When tetragonal ScMg$_{14}$In (#123) is calculated with r2SCAN, the real dielectric function ε$_{1}$(633 nm) is -27 and the ε″(633 nm) is 12.
We ran r2SCAN on rhombohedral ScMgPd$_{4}$Ga$_{2}$ (#166) and found that its real dielectric function ε$_{1}$(633 nm) is -0.48 and its ε″(633 nm) is 11.
We ran r2SCAN on tetragonal Sc$_{2}$Mg$_{2}$CuAgAu$_{2}$ (#115) and found that its real dielectric function ε$_{1}$(633 nm) is -5.4 and its ε″(633 nm) is 6.6.
We ran r2SCAN on Zr3NiS (Pnma) and found that its real dielectric function ε$_{1}$(633 nm) is 0.52 and its ε″(633 nm) is 21.
We ran r2SCAN on orthorhombic LaPdAu (#63) and found that its real dielectric function ε$_{1}$(633 nm) is 1.1 and its ε″(633 nm) is 15.
We ran r2SCAN+rVV10 on tetragonal AuIn$_{2}$Se$_{4}$ (#82) and found that its real dielectric function ε$_{1}$(633 nm) is 6.3 and its ε″(633 nm) is 1.4.
When tetragonal CaY$_{3}$Zn$_{2}$ (#123) is calculated with r2SCAN, the real dielectric function ε$_{1}$(633 nm) is -4.4 and the ε″(633 nm) is 15.
We ran r2SCAN on monoclinic HfAu$_{6}$Zn$_{5}$ (#10) and found that its real dielectric function ε$_{1}$(633 nm) is -14 and its ε″(633 nm) is 23.
We ran r2SCAN on tetragonal Pd$_{5}$AgSb (#123) and found that its real dielectric function ε$_{1}$(633 nm) is -6.2 and its ε″(633 nm) is 17.
When monoclinic Zr$_{4}$AuZn$_{5}$ (#12) is calculated with r2SCAN, the real dielectric function ε$_{1}$(633 nm) is -1.4 and the ε″(633 nm) is 16.
We ran r2SCAN on tetragonal Ti$_{3}$Fe$_{2}$Rh (#123) and found that its real dielectric function ε$_{1}$(633 nm) is 0.41 and its ε″(633 nm) is 23.
We ran r2SCAN on tetragonal V$_{2}$FeNi (#123) and found that its real dielectric function ε$_{1}$(633 nm) is 0.76 and its ε″(633 nm) is 20.
We ran r2SCAN on orthorhombic Ca$_{8}$Pt$_{2}$Au$_{3}$ (#65) and found that its real dielectric function ε$_{1}$(633 nm) is -11 and its ε″(633 nm) is 9.9.
We ran r2SCAN on CsCu2Se2 (I4/mmm) and found that its real dielectric function ε$_{1}$(633 nm) is 5.7 and its ε″(633 nm) is 1.5.
When orthorhombic BaAuInGa$_{2}$ (#44) is calculated with r2SCAN, the real dielectric function ε$_{1}$(633 nm) is -6.7 and the ε″(633 nm) is 16.
When SmAuAs2 (Cmce) is calculated with r2SCAN, the real dielectric function ε$_{1}$(633 nm) is 10 and the ε″(633 nm) is 20.
We ran r2SCAN on orthorhombic YIr$_{2}$In$_{5}$ (#71) and found that its real dielectric function ε$_{1}$(633 nm) is 2.8 and its ε″(633 nm) is 19.
We ran r2SCAN on LaRhIrP2 (P4/nmm) and found that its real dielectric function ε$_{1}$(633 nm) is 2.3 and its ε″(633 nm) is 15.
When cubic CaZn$_{13}$ (#226) is calculated with r2SCAN, the real dielectric function ε$_{1}$(633 nm) is -7.5 and the ε″(633 nm) is 48.
We ran r2SCAN on tetragonal CaPdPtGa$_{2}$ (#129) and found that its real dielectric function ε$_{1}$(633 nm) is -12 and its ε″(633 nm) is 13.
When CeNi4Al (Cmmm) is calculated with r2SCAN, the real dielectric function ε$_{1}$(633 nm) is -7.3 and the ε″(633 nm) is 21.
We ran r2SCAN on monoclinic Ag$_{6}$SeF$_{5}$ (#12) and found that its real dielectric function ε$_{1}$(633 nm) is 3.8 and its ε″(633 nm) is 2.8.
When BaAg6Si2 (P4/mmm) is calculated with r2SCAN, the real dielectric function ε$_{1}$(633 nm) is -4.1 and the ε″(633 nm) is 15.
When tetragonal Mg$_{2}$Rh$_{5}$SnB$_{2}$ (#127) is calculated with r2SCAN, the real dielectric function ε$_{1}$(633 nm) is 3.7 and the ε″(633 nm) is 19.